Simulation summary

| crystal | case | method | remark | Bader charge of the Cu atom [e] | length of the Cu atom's shortest bond to the surface [Å] |
|---|---|---|---|---|---|
| CuCl2(001) | top Cu atom (originally bonded to 4 Cl), surface area of 1.67 nm² per cell | r²SCAN+rVV10 | a lower magnetic state may exist | 1.01 | 2.28 |